DFT results

Q: What does HSE06 ΔSCF give for an N atom (bonded to 1 H at 1.00 Å and 3 Ga at 1.95 Å; bonded to the added H; 6.4 Å into the GaN from the interface at the N face (000-1) of GaN) at interstitial H (charge +1; 5.4 Å into the GaN from the interface at the N face (000-1) of GaN) in a stack of pseudomorphic Al0.25Ga0.75N on GaN(0001) (remark: atoms' shifts narrowly missed their lab check; one small model of the interface; the alloy is an ordered stand-in)?
A: The N 1s chemical shift relative to the same atom in the absence of the defect is 1.27 eV.

Q: What does LAK on r2SCAN geometries give for an O atom (bonded to 1 In and 3 Zn; 3.17 Å from the defect) at interstitial H (charge -1; as a hydroxyl; nearest metals Zn at 2.4 Å, Zn at 2.5 Å, Zn at 2.6 Å, In at 2.8 Å and Zn at 3.1 Å) in amorphous multicomponent oxide with In, Ga and Zn cations in a mole ratio of 1:1:2 (remark: such values missed their lab check; a learned potential made the glass; it may ionize in a larger cell; metals trap two of the electrons, and in HSE06 such forms are almost never as stable as charge +1)?
A: The NQCC C_Q for ¹⁷O is -2.18 MHz.

Task: estimate the r2SCAN+rVV10 result for a 5-atom Ta cluster on Si(111), with one CH3 on each top Si atom (lowest form found, unreacted with the surface) (remark: this method missed its lab check; may include a change of the surface itself; rests on an intact structure that is metastable against reacting with the surface).
Answer: per-atom dissociation energy of the supported cluster into isolated adatoms 4.41 eV and energy cost of splitting off one atom as an isolated adatom 6.21 eV

Task: estimate the r2SCAN-D4//ωB97X-D3(BJ) result for the gas-phase dissociative ionization e⁻ + TiMeF2 → TiF2 + CH3⁺ + 2 e⁻ (remark: not checked against measurements).
Answer: thermochemical threshold at 0 K 12.84 eV

Task: estimate the r2SCAN+rVV10 result for initially bare Cu(100), after adsorbing 15.8 H per nm² (1.01 nm² cell) (remark: a rebuilt layer, which a real surface needn't reach).
Answer: number of back bonds broken in the simulation cell 8

Q: What does r2SCAN+rVV10//rev-vdW-DF2 give for surface-bound MoOI on silicon-terminated tetragonal MoSi2(112) (remark: the same calculation in rev-vdW-DF2 missed its lab check on binding energies)?
A: The adsorption free energy in the harmonic approximation at 200 °C and 10 Pa is -4.44 eV, the adsorption free energy in the harmonic approximation at 300 °C and 10 Pa is -4.14 eV and the adsorption free energy in the harmonic approximation at 400 °C and 10 Pa is -3.84 eV.

Q: What does r2SCAN+rVV10 give for the band of the skeletal bend at CH bonded to two C and Hf (the lower in wavenumber of 2 such; one mode per cell) at the reacting site after the step O-H* + Hf(MeCp)2Me(OMe) → O-Hf(MeCp)2(OMe)* + CH4 on hydroxyl-covered (0001) face of alpha-Al2O3 with 15.3 bridged OH groups/nm² (lateral cell size 1.4 nm²) (remark: such values missed their lab check in r2SCAN+rVV10; the product may have lower forms)?
A: The wave number (harmonic) is 623 cm-1.

Q: What does B2GP-PLYP-D3(BJ)//ωB97X-D3(BJ) give for gaseous ZnEt(NMe2) (name: (dimethylamido)(ethyl)zinc) (remark: not checked against measurements)?
A: The vertical ionization potential is 7.48 eV.